First-principles data

* AuAg2 (C2/m), -1.5% (001) biaxial strain: DFT (PBEsol) frequency of the lowest Γ-point optical mode (negative values denote imaginary frequencies) 51.17 cm^-1
* BaIn2Ga2 (I4/mmm), (110) in-plane biaxial strain of +3.6%, no out-of-plane cell relaxation: PET-MAD-S 1.6 (machine-learned potential) frequency of the lowest Γ-point optical mode (negative values denote imaginary frequencies) 57.65 cm^-1